Simulation summary

clean (110)-oriented RuAl surface, surface Ru atom (bonded to H, 6 Al and 4 Ru; level with the adsorbate-free surface's top heavy atom) beside intact adsorbed SiMe3(NMe2), adsorbed at a surface density of 1.00 × 10¹⁴ per cm² | PBEsol ΔSCF on r2SCAN+rVV10 geometries (remark: its lab check passed, but had no case like this) | Ru 3d5/2 chemical shift referenced to the substrate's own Ru 3d5/2 line: -0.05 eV